Computed values

[SCAN] HgAlGaTe2Se2 (space group P1) (remark: doubtful: it includes the strain energy of another functional's geometry): E_f = -0.52 eV/atom
[PET-MAD-S 1.6 (machine-learned potential)] TaNb₂Ru₅ (space group Pbam, orthorhombic): E_f = -0.36 eV/atom
[PBEsol] Cd₂SnPbAs₂Sb₂ (space group C2, monoclinic): E_f = 0.04 eV/atom
[PET-OMat-S (machine-learned potential)] Nb2Cr3Mo (space group R-3m): E_f = 0.00 eV/atom